DFT results

[PBE0-D3(BJ)/SMD//B3LYP-D4] Si–Sn bond cleavage in SiH2(OH)-SnH3 (a cluster model of SiGeSn) by HF2⁻ in aqueous solution, 3 additional explicit water molecules, 1 M etchant, associative mechanism (remark: this method missed its lab check; rough, as its top isn't a saddle): Gibbs free energy barrier at 25 °C (largest rise from the reactants or any preceding minimum) = 51.0 kJ/mol, log10 of the Eyring rate constant per bond (s⁻¹) at 25 °C and 1 M etchant = 3.9
[ωB97M-V//ωB97X-D3(BJ)] the reactant complex of the gas-phase protolysis Al(OH)2Cl + H2O → Al(OH)3 + HCl, singlet (remark: not checked against measurements): relative enthalpy ΔH at 298 K (isolated reactants taken as zero) = -97.6 kJ/mol